Calculated properties

two-step (AB) thermal ALD of W on single-crystal W(110), A = WOF4, B = CO, doses: 10 Pa for 2 s then 100 Pa for 10 s, with 5 s purges by a mean-field microkinetic model on RPBE//rev-vdW-DF2 (worse than guessing on published processes) (remark: this model missed its lab check; saturation is unsure, as dense layers rebuild the surface; no growth of W, with solid C favoured; that may be false, as this functional puts deposition too far uphill) => net growth per cycle (GPC) of W at 100 °C 0.00 atoms/nm², net growth per cycle (GPC) of W at 200 °C 0.00 atoms/nm², net growth per cycle (GPC) of W at 300 °C 0.00 atoms/nm², net growth per cycle (GPC) of W at 400 °C 0.00 atoms/nm²